Relaxed structures from a DFT study of the gas-phase addition Nb((CH3)3CN)(N(CH3)2)3 + HI → Nb((CH3)3CNH)(N(CH3)2)3I

They can include metastable forms and fragments. Learned potentials proposed many of the starting structures.

A free molecule (10 C, 28 H, 1 I, 4 N and 1 Nb atoms, singlet), relaxed in ωB97X-D3(BJ):
44
pbc="F F F"
Nb -0.596 0.057 0.648
C 2.681 -0.733 -0.843
H 2.184 0.122 -1.317
H 3.483 -1.082 -1.513
H 3.137 -0.39 0.1
C 1.681 -1.86 -0.572
C 2.421 -3.065 0.022
H 1.719 -3.888 0.237
H 2.924 -2.786 0.962
H 3.182 -3.443 -0.679
C 0.985 -2.27 -1.879
H 0.426 -1.419 -2.298
H 0.275 -3.091 -1.695
H 1.716 -2.606 -2.633
N 0.672 -1.424 0.409
H 0.432 -2.175 1.047
C 0.723 1.004 3.164
H 1.409 1.851 3.354
H 1.321 0.115 2.92
H 0.159 0.785 4.088
N -0.187 1.314 2.077
C -0.986 2.5 2.303
H -1.632 2.704 1.436
H -1.634 2.376 3.19
H -0.346 3.388 2.461
C -0.301 1.313 -2.14
H -0.699 2.298 -2.452
H 0.568 1.093 -2.789
H -1.068 0.55 -2.323
N 0.083 1.332 -0.737
C 1.033 2.411 -0.502
H 0.584 3.388 -0.765
H 1.342 2.433 0.55
H 1.939 2.291 -1.125
C -2.884 -1.361 -0.66
H -3.225 -1.349 -1.712
H -2.145 -2.164 -0.539
H -3.743 -1.605 -0.008
N -2.309 -0.077 -0.294
C -3.211 1.036 -0.503
H -4.076 0.988 0.185
H -2.69 1.991 -0.339
H -3.601 1.042 -1.538
I -1.746 -1.596 2.703
